dissociation of adsorbed Ti(CH$_3$) into Ti(CH$_2$)* and H* on Si-terminated C54 TiSi$_2$(111) | rev-vdW-DF2 (remark: this method missed its lab check; the barrier may be too low, as DFT didn't follow the whole path) | activation energy from the adsorbed reactant: 1.19 eV
acid dissociation [BF$_2$(OH)$_2$]⁻ ⇌ [BOF$_2$(OH)]²⁻ + H⁺ in aqueous solution | PBE0-D3(BJ)/SMD//B3LYP-D4 with no outer waters and a literature proton hydration energy (remark: the same calculation in ωB97M-V/SMD missed its lab check; the method's mean absolute error on like measurements is 4.1 log units) | pK_a at 25 °C: 30.5
C$_6$H$_8$NO$_6$⁻ in water, singlet, protonated at amine N and carboxyl O; ligand, in any protonation state: nitrilotriacetate | ωB97M-V/SMD//B3LYP-D4 with 12 explicit outer waters | mean total intrinsic atomic orbital (IAO) charge of the outer-shell waters: -0.36 e
anatase TiO$_2$(101) after fluorination to 10.3 F nm⁻², reaction Ti(acac)* + 3 F* → Ti vacancy + TiF3(acac)(g) at a top Ti atom (originally bonded to 4 O and 2 F), 1.16 nm² supercell | ωB97M-V//r2SCAN+rVV10 (remark: not checked against measurements) | etch product desorption energy: 3.74 eV
elementary step CF$_3$C(O)CO* + * → CF$_3$CO* + CO* on Rh(211) | harmonic transition-state theory on optB88-vdW//rev-vdW-DF2 (remark: the same calculation in rev-vdW-DF2 missed its lab check on barriers) | log10 of the forward rate coefficient in s⁻¹ at 200 °C: 8.3 | log10 of the forward rate coefficient in s⁻¹ at 300 °C: 9.1 | log10 of the forward rate coefficient in s⁻¹ at 400 °C: 9.7 | log10 of the site-normalized backward rate constant in s⁻¹ at unit coverages, 300 °C: -1.8
Ru (0001), bare, reaction MoO2Cl2 → MoO2Cl2* (between the inhibitors) at a full inhibitor layer of trimethoxy(propyl)silane (bound by Si(nPr)(OMe)3 → SiC6H15O3* + ½ H2; 1.9 per nm²), A = 1.57 nm², P = 10 Pa | transition-state theory on r2SCAN+rVV10 (remark: not checked against measurements; from a constrained structure, not a true saddle; the adsorbed precursor is ionized, so this holds only at about one per cell; the inhibitors move aside, over an unknown barrier; the product can fall back, so it assumes a further step that takes 1 s; the top may be a constrained point on the way into the layer; with estimated vibrations) | log10 of the net turnover frequency in s⁻¹ at 250 °C, neglecting competing reactions: 3.7 | log10 of the net turnover frequency in s⁻¹ at 400 °C, neglecting competing reactions: 1.3 | log10 of the net turnover frequency in s⁻¹ at 550 °C, neglecting competing reactions: -1.4
gaseous TiMe2, name: dimethyltitanium | ωB97M-V//ωB97X-D3(BJ) | ΔE for cation relaxation from the neutral equilibrium structure: -0.18 eV
S replacing N at the 180° (10$\bar{1}$0) DW in wurtzite-phase AlN, IDB* boundary (zigzag), defect carrying charge +1, sheet density of one defect per 93 Å², wall translated with a flat profile | r2SCAN+rVV10 (remark: not checked against measurements; uncorrected for its images' field, which can attract the wall) | energy barrier for the domain wall to step through the defect in the easier direction: 3.453 eV | harder-direction activation barrier for a domain-wall step across the defect: 3.636 eV | maximum cumulative energy rise as the domain wall passes the defect, easier direction: 3.700 eV | E$_a$ for domain-wall motion past the defect (overall, hard direction): 3.779 eV
V on Ta's site in amorphous Ru50Ta50, mean over sites | PBEsol on r2SCAN geometries (remark: not checked against measurements; a learned potential made the glass; only 1 site gave a value; sites were chosen for an easy hop of the host's atom) | E$_{bind}$ to an adjacent Ta vacancy (> 0 for attraction): -0.04 eV
amorphous In-Ga-Zn oxide (In:Ga:Zn = 1:1:4), O atom (bonded to 4 Zn at 1.93 to 2.13 Å), defect-free, quenched sample 2 | r2SCAN with semicore states (remark: such values missed their lab check; a learned potential made the glass) | ¹⁷O QCC (C_Q): -2.11 MHz
gas-phase reaction CH2ICHO → CH2CHO + I | RPBE//PBE0-D3(BJ) | reaction enthalpy Δ$_r$H at T = 298 K: 168.6 kJ/mol
trigonal Te (space group P3121), interstitial W | r2SCAN+rVV10 with HSE06 band edges (remark: a lower state may be missing; a charge may not be stable; this method missed its lab check) | most positive stable charge state: 3 e | minimum stable charge state: -1 e
α-cristobalite SiO$_2$(101) surface with 2.4 OSi(CH3)3 and 2.4 OH groups per nm², O atom (in CH2O2; bonded to H and C; donating an H bond to O) of reacted HCOOH (turned into C2H5O2 (with CH3 from the slab, on Si)), areal coverage of 0.61 per square nanometer | PBEsol ΔSCF on r2SCAN+rVV10 geometries (remark: its lab check passed, but had no case like this; one of several forms of this termination; other products may be lower) | O 1s XPS binding energy referred to the vacuum level of the surface before adsorption and calibrated to a single measured peak: 537.64 eV | O 1s relative binding energy (substrate line set to zero): 0.42 eV
a free-standing (11-20) film of 2 cation layers cut from α (corundum, R-3c) Ga2O3, indexed on a 5.0 × 5.0 × 13.4 Å cell, bare | LDA on r2SCAN+rVV10 geometries (remark: not checked against measurements) | energy of the crystal that it was cut from relative to the bulk β (C2/m) phase: -6.1 meV per cation
isolated system of one neutral arsenic atom and one neutral osmium atom, lowest-energy state found, with respect to the isolated atoms | scalar-relativistic ωB97M-V (remark: not checked against measurements) | E$_{int}$ at R = 0.8 Å: 505.6 eV | E$_{int}$ at R = 0.9 Å: 309.3 eV
hydroxylated m-ZrO$_2$($\bar{1}$11) slab with 4.5 bridge-bonded OH per nm² of surface, C atom (bonded to H and 2 C; one of 5 alike) of intact adsorbed aniline, areal coverage of 0.75 per square nanometer | PBEsol ΔSCF on r2SCAN+rVV10 geometries (remark: not checked against measurements; a bond of the surface opens) | core-level C 1s binding-energy shift (relative to C bonded to H and 2 C in gaseous aniline, 1.39 and 1.40 Å from its heavy neighbours): -0.60 eV